Simulation summary

## Cm ScAl3N4(010) [wurtzite (11-20)] on I4/mmm Bi2O2Se(112)
r2SCAN+rVV10 with HSE06 band edges results
band offset CBM(ScAl3N4) − CBM(Bi2O2Se): 3.28 eV

## cobalt nickel zinc nitride (CoNi2ZnN) (P4/mmm, #123)
r2SCAN + spin-orbit coupling results
m_L(Co) with spins along the a direction: 0.027 μB

## intermetallic LaIrPdSn2 (P4/nmm, #129)
r²SCAN results
V_zz at the Ir nucleus: -5.18 ×10²¹ V/m²
EFG asymmetry parameter η at the Ir site: 0.00

## sodium copper sulfide (Na2Cu4S3) (C2/m, #12), H interstitial (H_i)
DD-RSH-CAM results
(1+/1-) defect level above the top of the valence band: 0.51 eV
(1+/1-) defect level below the bottom of the conduction band: 0.66 eV